Simulation summary

compound, symmetry, system, method, workfunction [eV]
(010) SrIrO4 surface, "Pbcm, No. 57", "outermost layer Sr, subsurface 2 O", r²SCAN, 3.05
Co2NbGa, Fm-3m, "(111) surface, ending in Co over Ga", r²SCAN, 3.84
(001) tetragonal Ruddlesden–Popper La4310 surface, -, "outermost layer NiO2, subsurface La", r²SCAN, 6.17
(101) yttrium platinum borocarbide surface, "I4/mmm, No. 139", "outermost layer Pt, subsurface B", r²SCAN, 4.99